Crystal, Symmetry, Case, Theory, Result, expt.
CsSnI3, Cmcm, -, r²SCAN+rVV10, E_f -1.1 eV atom⁻¹, -
KAu3S2, "R-3m, #166", -, HSEsol, volume 30 Å3/atom, -
Cs3CuBr2F3, "P-1, #2", -, r2SCAN meta-GGA, E_f -2.2 eV atom⁻¹, -
Mg5Rh3Sb, Fmm2, -, r2SCAN meta-GGA, volume 18 Å3/atom, -
CaPdF6, "R-3, #148", -, r²SCAN+rVV10, ρ 3.98 g/cc; signed distance to the hull of all other phases (positive above) -75 meV atom⁻¹; E_coh 4.05 eV atom⁻¹, "density = 3.81 g/cm³ (LiSbF6 type, X-ray)"
dimolybdenum trioxide (Mo2O3), "R-3c, #167", "double counting: following, kelvin: 600", "PBEsol+DMFT at 600 K, paramagnetic", "DMFT bandgap Eg in the PM phase 0.0 eV; largest long-time local moment (z component, paramagnetic DMFT) 1.9 μB; maximum DMFT instantaneous local moment √⟨m_z²⟩ 2.34 μB", -
ThTiSiO6, Cm, -, r2SCAN meta-GGA, net magnetic moment μ 0.0 μB per atom, -
CsAg2BaTe4, "I4mm, #107", -, r2SCAN meta-GGA, E_f -0.9 eV atom⁻¹, -